DFT results

crystal  system  theory  remark  total net spin on aluminum atoms [electrons]  total net spin on hafnium atoms [electrons]  total net spin on magnesium atoms [electrons]  total net spin on oxygen atoms [electrons]
θ-Al2O3  Hf–Mg defect pair (Hf_Al–Mg_Al), q = +1, S = 1/2, 6-fold and 6-fold coordinated Al sites with mean O–Al distances of 1.93 and 1.93 Å, approximate C1 symmetry  PBEsol on HSE06 geometries  HSE06, which gave the structure, may spread the hole too far  -0.01  0.00  0.00  1.01